First-principles data

Formula & Symmetry & Case & Theory & Remark & Result \\
\hline
tetragonal AlHg$_{2}$LiSe$_{4}$ & I$\bar{4}$, #82 & - & DFT-HSE06 & - & computed energy gap 1.83 eV \\
trigonal ZnCd$_{5}$S$_{3}$Se$_{3}$ & P3m1, #156 & -2.25% (10$\bar{1}$0) biaxial strain & TPSS & - & computed energy gap 0.88 eV \\
rhombohedral ZrPbO$_{3}$ & R$\bar{3}$, #148 & +1.5% strain along [0001], no Poisson relaxation & DFT-PBEsol & doubtful: it relaxed to a cell whose proportions differ from the given one's by over 8% & effective mass of electrons 0.98 m_e \\
MgMn7S4Se4 & P3m1 & on the lattice of MgZn7S4Se4 & DFT-PBEsol & - & magnetization M 2.07 μB/atom \\
wurtz-stannite HgAg$_{2}$GeS$_{4}$ & Pmn2$_{1}$, #31 & - & DFT-r2SCAN & - & formation enthalpy -0.30 eV/atom \\
orthorhombic CuBaSO & Pmmm, #47 & uniaxial strain ε = +1.5% along [001] & r2SCAN+D3(BJ)-ATM & - & density of states within about 0.2 eV of the Fermi energy 0.388 states/eV per atom; average Fermi velocity 4.476 10⁵ m/s \\
triclinic C$_{8}$H$_{8}$OS$_{2}$ & P$\bar{1}$, #2 & (001)-plane biaxial strain: +1.5%, cell clamped out of plane & HISS & - & effective mass of electrons 4.12 m_e \\
rhombohedral WIn$_{6}$O$_{12}$ & R$\bar{3}$, #148 & +1.6% (10$\bar{1}$0) biaxial strain & DD-RSH-CAM & - & computed energy gap 4.25 eV \\
Ga4TaNb3O16 & C2 & -3.6% uniaxial strain along [001], other dimensions held & DFT-PBEsol & doubtful & directionally averaged hole effective mass (harmonic mean) 1.554 m_e \\
monoclinic Sn$_{4}$Ga$_{3}$AlS$_{4}$ & Pm, #6 & at 1.5 gigapascals & HSEsol & - & computed energy gap 0.00 eV \\
gamma-Cu3Sn & Fm-3m & - & WC & - & density of states within about 0.2 eV of the Fermi energy 0.210 states/eV per atom; average Fermi velocity 12.56 10⁵ m/s \\
tetragonal Ru$_{5}$ZrSi$_{4}$ & P4/mmm, #123 & [001], [100] shear strain component = +3.38% & DFT-HSE06 & - & density of states within about 0.2 eV of the Fermi energy 0.273 states/eV per atom; energy difference ΔE with respect to the unstrained lattice -0.044 meV per atom; shear stress σ$_{s}$ 0.471 GPa \\
cubic Ag$_{3}$SbO$_{4}$ & P$\bar{4}$3n, #218 & - & DFT-PBEsol & - & average volume per atom 15.0 A^3/atom \\
monoclinic ScLuGe$_{2}$O$_{7}$ & C2, #5 & - & DFT-PBEsol & - & polycrystalline shear modulus in the Voigt-Reuss-Hill approximation 48.55 GPa; E$_{Hill}$ 130.4 GPa; Poisson's ratio (Voigt–Reuss–Hill average) 0.343; isotropic aggregate V$_{P}$ 6.027 km/s; S-wave velocity of the polycrystalline material 2.949 km/s \\
tetragonal C$_{2}$HgN$_{2}$ & I$\bar{4}$2d, #122 & [110], [001] shear strain component = +3% & HSE06+D3 & - & computed E$_{g}$^dir 6.485 eV; directionally averaged hole effective mass (harmonic mean) 2.358 m_e; energy difference ΔE with respect to the unstrained lattice -0.099 meV per atom; shear stress σ$_{s}$ 0.130 GPa \\
rhombohedral Mo$_{3}$Se$_{4}$ & R$\bar{3}$m, #166 & constrained to the Bi$_{3}$Se$_{4}$ lattice & SOGGA & - & density of states within about 0.2 eV of the Fermi energy 0.826 states/eV per atom \\
tetragonal Cu$_{3}$Co & P4/nmm, #129 & - & SevenNet-0 (machine-learned potential) & - & polycrystalline shear modulus in the Voigt-Reuss-Hill approximation 37.08 GPa; E$_{Hill}$ 102.9 GPa; single-crystal elastic constant C11 225.0 GPa; single-crystal elastic constant C12 107.8 GPa; single-crystal elastic constant C13 135.1 GPa; single-crystal elastic constant C33 171.3 GPa \\
tetragonal VNbO$_{5}$ & P4/nmm, #129 & +2% strain along [001], no Poisson relaxation & DFT-r2SCAN & doubtful & effective mass of electrons 0.98 m_e \\
hexagonal BiAuEu & P6$_{3}$/mmc, #194 & - & OFR2 & doubtful: the average over energy may be far from the value at the Fermi level itself, and can even change the other way & density of states within about 0.2 eV of the Fermi energy 1.264 states/eV per atom; electron spin polarization in an energy window around E$_{F}$ 92.75 % \\
monoclinic Cd$_{5}$V$_{4}$O$_{12}$ & C2/c, #15 & - & r2SCAN+rVV10 & - & formation enthalpy -1.99 eV/atom \\
tetragonal TiZr$_{3}$O$_{8}$ & I$\bar{4}$2m, #121 & +0.8% (001) biaxial strain & DFT-r2SCAN & - & effective mass of electrons 2.67 m_e \\
cubic AlPd$_{3}$ & Pm$\bar{3}$m, #221 & - & DFT-r2SCAN & - & density of states within about 0.2 eV of the Fermi energy 0.753 states/eV per atom; average Fermi velocity 3.725 10⁵ m/s; polycrystalline shear modulus in the Voigt-Reuss-Hill approximation 57.10 GPa; E$_{Hill}$ 155.2 GPa; single-crystal elastic constant C11 222.4 GPa; single-crystal elastic constant C12 165.0 GPa \\
tetragonal CoNiCaC$_{2}$ & I$\bar{4}$m2, #119 & - & DFT-HSE06 & - & density of states within about 0.2 eV of the Fermi energy 0.348 states/eV per atom; polycrystalline shear modulus in the Voigt-Reuss-Hill approximation 58.78 GPa; E$_{Hill}$ 153.4 GPa; single-crystal elastic constant C11 290.4 GPa; single-crystal elastic constant C12 62.44 GPa; single-crystal elastic constant C13 63.90 GPa \\
MgMn3SeSTe2 & Cm, monoclinic & on the lattice of MgCd3SeSTe2 & DFT-HSE06 & - & magnetization M 1.88 μB/atom \\